rock-salt samarium(II) sulfide (space group #225), 4f electrons in the valence | revPBE | spin moment of Sm 5.67 μB